Simulation summary

1. In3As2Sb (P1), +2.25% biaxial strain in the (010) plane: DFT (PBEsol) (remark: doubtful: it relaxed to a cell whose proportions differ from the given one's by over 8%) volume 31.2 Å³/atom
2. B<sub>6</sub>N<sub>5</sub>P (Cm, no. 8), -2% biaxial strain in the (010) plane: r2SCAN meta-GGA longest distance from P to its first shell of neighbours 1.815 Å, strain normal to the (010) plane 0.535 %
3. WC-type MoP: DFT (PBEsol) density of states within about 0.2 eV of the Fermi level 0.378 states/eV per atom, mean Fermi velocity 6.417 10⁵ m/s
4. Li<sub>3</sub>Al<sub>2</sub>Bi<sub>2</sub> (C2/m, no. 12), -1% biaxial strain in the (010) plane: DFT (PBEsol) lattice constant a 16.50 Å, lattice constant b 4.548 Å, lattice constant c 4.319 Å, density 5.189 g/cm³, mean distance to the nearest neighbour 2.796 Å, shortest distance from Bi to its first shell of neighbours 2.762 Å
5. PbCdSSe (P4/mmm, no. 123): DFT (PBEsol) (remark: without LO-TO splitting) highest zone-center phonon frequency 173 cm-1
6. MgHF (F-43m, no. 216): DFT (PBEsol) formation energy -1.76 eV/atom
7. RePt<sub>3</sub>SSe<sub>7</sub> (P3m1, no. 156): SCAN density of states within about 0.4 eV of the Fermi level 0.336 states/eV per atom
8. Zr<sub>3</sub>HfO<sub>8</sub> (P-4m2, no. 115), +0.75% biaxial strain in the (001) plane: DFT (PBEsol) strain normal to the (001) plane -0.301 %
9. WMoN2 (C2/m), +0.8% uniaxial strain along [010]: DFT (PBEsol) lattice constant a 12.38 Å, lattice constant b 2.853 Å, lattice constant c 7.506 Å, density 12.87 g/cm³, mean distance to the nearest neighbour 2.160 Å, shortest distance from W to its first shell of neighbours 2.153 Å
10. SnPb<sub>2</sub>Ge<sub>3</sub> (I-4m2, no. 119), +1.5% biaxial strain in the (001) plane: DFT (PBE) volume 32.7 Å³/atom
11. H2CoO2 (P-3m1): LDA+U (remark: doubtful: the average over energy may be far from the value at the Fermi level itself, and can even change the other way) density of states within about 0.2 eV of the Fermi level 0.922 states/eV per atom
12. RbTiSSe (Pmm2), on the lattice of KTiSSe: HSE06 hybrid DFT net magnetic moment 0.25 μB/atom
13. ScGaAl<sub>2</sub>N<sub>4</sub> (Pm, no. 6): revPBE (remark: doubtful: it includes the strain energy of another functional's geometry) formation energy -0.97 eV/atom
14. SnGeSi<sub>2</sub>O<sub>8</sub> (P1, no. 1), +2.4% biaxial strain in the (001) plane, other dimensions held: PW91 mean electron effective mass 0.70 m_e
15. CSi2 (P3m1): CHGNet 0.3.0 (machine-learned potential) volume 12.6 Å³/atom
16. Co<sub>3</sub>Ni<sub>2</sub>Si<sub>10</sub> (C2/m, no. 12): DFT-LDA (remark: without LO-TO splitting) highest zone-center phonon frequency 419 cm-1